tetragonal Cd5Tl2Se8 (space group I-4m2, no. 119) by r2SCAN+rVV10 => crystal density 6.13 g cm⁻³, energy relative to competing phases 30 meV atom⁻¹, cohesive energy per atom 2.75 eV atom⁻¹
orthorhombic SnMgAsP (space group I2_12_12_1, no. 24) by HSE => calculated smallest direct gap 1.72 eV
(111) cubic Pt2TiMg surface (space group Fm-3m, no. 225) by r²SCAN => surface energy γ 1.50 J m-2
anti-bixbyite trizinc dinitride by HSE => formation energy from the elements 0.06 eV atom⁻¹ [measured: formation enthalpy = -22.2 kJ/mol (cubic D5_3 type, 298 K)]